## clean TiN(100), surface Ti atom (bonded to 5 N, and to N of the adsorbate; level with the adsorbate-free surface's top heavy atom; one of 3 alike) beside adsorbed atomic N, θ = 0.86 nm⁻²
r2SCAN+rVV10 results
remark: a bond of the surface opens
distance from Ti to its nearest bonded N neighbour: 2.02 Å
largest bond length d(Ti–N): 2.16 Å
Ti–N bond length to the adsorbate: 2.19 Å